First-principles data

crystal  symmetry  case  method  remark  result  expt.
IrSi  P2₁3  +1% strain along the [001] axis, no transverse cell relaxation  CHGNet 0.3.0 (machine-learned potential)  -  lowest ω_opt(Γ) (< 0 if imaginary) 41.38 cm-1  -
Zn4SeO7  F-43m  -  DFT (PBEsol)  doubtful: it includes the strain energy of another functional's geometry  ΔHf -0.98 eV/atom  -
AlCu₂InO₄  P3̄m1  -  MACE-MPA-0 (machine-learned potential)  -  volume 12.3 Å³/atom  -
SrAlS2F  P4/mmm  -  PET-MAD-S 1.6 (machine-learned potential)  -  volume 17.7 Å³/atom  -
Cu₃In₄Sn  P4mm  -  rev-vdW-DF2  doubtful: it includes the strain energy of another functional's geometry  ΔHf 0.15 eV/atom  -
Ge₂NiPd  Pmc2₁  uniaxial [010] strain of -2.25%  DFT-LDA  -  volume 14.1 Å³/atom  -
hexagonal Na₃Sb  -  1.5 GPa  PBE+D2  -  calculated electronic band gap 0.83 eV  Na3Sb (hexagonal, Na3As type, P63/mmc): band gap = 1.1 eV (n-type)
BaO₂  Pnma  -  DFT (PBEsol)  -  calculated lowest direct bandgap 3.511 eV  -